When NiZnGe (space group Imma, No. 74) is calculated with PBEsol (remark: without LO-TO splitting), the highest phonon wavenumber at q = 0 (without LO–TO splitting) is 311 cm-1.